DFT results

Si, O at an interstitial site adjacent to a S substitutional, charge +1, spin 1/2, about C1 symmetry, nucleus: Si with 4 Si at 2.35 to 2.36 Å, 3.64 Å from the atom with the most spin by PBEsol on HSE06 geometries => Voronoi atomic spin population ρ 0.027 electrons